Calculated properties

| compound | system | functional | remark | result |
|---|---|---|---|---|
| clean (10-10) surface of GaN | F atom (bonded to C; F-C 1.37 Å; one of 4 alike) of intact adsorbed hexafluorobutadiene, coverage = 1.01/nm2 | PBEsol ΔSCF on r2SCAN+rVV10 geometries | not checked against measurements | core-level F 1s binding-energy shift (relative to F bonded to C in gaseous C4F6, F-C 1.31 Å) -3.54 eV |
| reaction Ti(CH3)2Cp2* + H* → Ti(CH3)2(Cp)* + CpH* on Si-terminated C49-TiSi2(021) (axes a < c < b) | - | harmonic transition-state theory on optB88-vdW//rev-vdW-DF2 | the same calculation in rev-vdW-DF2 missed its lab check on barriers; the saddle is only one stage's, and another may be higher; the barrier may be far too high, as the path may not begin at the reactant's lowest pose; DFT didn't follow the whole path | log10 of the forward rate constant in s⁻¹ (200 °C, per site at unit coverages) -7.3; log10 of the forward rate constant in s⁻¹ (300 °C, per site at unit coverages) -3.6; log10 of the forward rate constant in s⁻¹ (400 °C, per site at unit coverages) -1.1; log10 of the backward rate constant in s⁻¹ (300 °C, per site at unit coverages) -2.7 |
| Si0.5Ge0.5(100), with OH on each dimer's Si and H on its Ge, on alternate sides of the row | reaction O-H* + SiH3(NiPr2) → O-SiH3* + HNiPr2 (first ligand exchange), 1.22 nm² cell | r2SCAN+rVV10 | one random arrangement of the alloy | zero-point correction to the activation barrier (from the adsorbed state) 0.02 eV; zero-point correction to the transition-state energy (relative to the separated reactants) 0.04 eV; zero-point correction to the adsorption energy before reaction 0.02 eV; zero-point correction to the reaction energy (from the separated reactants to the separated products) 0.04 eV |
| amorphous multicomponent oxide with In, Ga and Zn cations in a mole ratio of 3:2:1 | O atom (bonded to 1 In, 1 Ga and 2 Zn at 1.84 to 2.29 Å), quenched, defect-free, sample ID 5 | LAK on r2SCAN geometries | such values missed their lab check; a learned potential made the glass | quadrupole coupling C_Q of ¹⁷O 2.36 MHz |
| alpha-aluminum(III) oxide | silicon-on-aluminum substitution next to a silicon-on-aluminum substitution, charge -2, C3 symmetry, local vibrational mode: the 2nd highest of 2 | r2SCAN meta-GGA | its lab check passed, but had no case like this; may lie within the host's longitudinal optical band | isotope shift of the harmonic wavenumber (³⁰Si in place of ²⁸Si at the defect's Si) -5.1 cm-1 |
| clean (10-10) surface of AlN | C atom (in C4H10Ga; bonded to 2 H, C and Ga; one of 2 alike) of reacted GaEt3 (split into C4H10Ga (on Al and N) and C2H5 (on Al)), coverage = 1.08/nm2 | r2SCAN+rVV10 | other products may be lower | bond length C-H 1.09 Å; bond length C-C 1.53 Å; bond length C-Ga 2.01 Å; height above the adsorbate-free surface's top heavy atom 2.6 Å |
| reaction Al(CH3)2Cl* → Al(CH3)Cl* + CH3* on Al/Sc-terminated Al3Sc(111) precovered with 2.5 (MeCp) per nm² | supercell area of 2.03 nm² | harmonic transition-state theory on RPBE//rev-vdW-DF2 | the surface itself rearranges; the layer rearranges into a higher form than its reference, and a lower one may exist; may include a further rebuilding of the surface; may be too fast, as any rise to the separated fragments isn't counted; the reactant is unbound in this method, so this means little | log10 of the forward rate constant in s⁻¹ (200 °C) 6.0; log10 of the forward rate constant in s⁻¹ (300 °C) 7.1; log10 of the forward rate constant in s⁻¹ (400 °C) 7.9 |
| one bromine atom introduced into the amorphous Ti42Si8N50 structure | averaged over cells, 50% occupancy of the most stable site in equilibrium with ideal Br2 gas | r2SCAN meta-GGA | not checked against measurements; the glass itself settled at a site, which makes this unsure; a most stable site has a host atom moved to another place, and a lower one may have been missed; a cell of the glass isn't fully settled; a site's energy may be too low, if the glass itself settled; a learned potential made the glass | log10 of the gas pressure in bar (25 °C) -33.7; log10 of the gas pressure in bar (100 °C) -25.0; log10 of the gas pressure in bar (400 °C) -9.7 |
| reaction Rh(acac)(cod)* + O* → Rh(CH3C(O)CHC(CH2)O)(cod)* + OH* on Rh(211) precovered with 7.9 O per nm² | 1.78 nm² cell, acac: acetylacetonate, cod: 1,5-cyclooctadiene | RPBE//rev-vdW-DF2 | the surface itself rearranges; the layer rearranges into a higher form than its reference, and a lower one may exist; the barrier may be too high, as the path starts above the reactants' lowest state | activation barrier from the separately adsorbed reactants 2.46 eV |
| (101) face of α-cristobalite (SiO2) bearing 4.9 single silanols (≡Si–OH) per square nanometre | reaction Sn-O-H* + InMe3 → Sn-O-InMe2* + CH4 (next cycle's ligand exchange; following O-H* + SnCl4 → O-SnCl3* + HCl and then O-SnCl3* + H2O → O-SnCl2(OH)* + HCl and then O-SnCl2(OH)* + H2O → O-SnCl(OH)2* + HCl and then O-SnCl(OH)2* + H2O → O-Sn(OH)3* + HCl; the grafted Sn is bonded to one O and one OH of the surface), cell area 1.63 nm² | r2SCAN+rVV10 | not checked against measurements; other bonds change too; the starting surface has a lower form | reaction energy (from the separated reactants to the separated products) -1.79 eV; reaction energy (from the separated reactants to the adsorbed products, before desorption) -1.93 eV; desorption energy of the gaseous product 0.14 eV |
| amorphous Hf0.5Zr0.5O2 on amorphous SiO2 | Zr atom (bonded to 5 O at 1.94 to 2.16 Å; 2.0 Å from the defect's centre; 1.3 Å into the amorphous Hf0.5Zr0.5O2 from the interface) at an O vacancy (charge +2; 0.3 Å into the amorphous Hf0.5Zr0.5O2 from the interface) in a stack | r2SCAN ΔSCF on HSE06 geometries | atoms' shifts narrowly missed their lab check; one small model of the interface; includes a wider rearrangement of the stack; atoms move off their sites | core-level Zr 3d binding-energy shift (relative to the mean line inside the amorphous Hf0.5Zr0.5O2 without the defect) 0.89 eV |
| hydroxylated m-HfO2(001) surface at a bridging OH coverage of 7.6 nm⁻² | band of the Hf-Cl stretch of Cl bonded to Hf (mixed with the Hf-O stretch of OH bonded to two Hf; one mode per cell) at the reacting site before the step O-H* + (O)2HfCl2* → (O)3HfCl* + HCl (earlier: HfCl4 binds at O-H and loses Cl as HCl, then the grafted group loses Cl as HCl to another O-H; one surface proton had also moved), 1.1 nm² surface cell | DFT (PBEsol) | such values missed their lab check in r2SCAN+rVV10; less sure, as it couples to atoms that were held | harmonic wavenumber 366 cm-1 |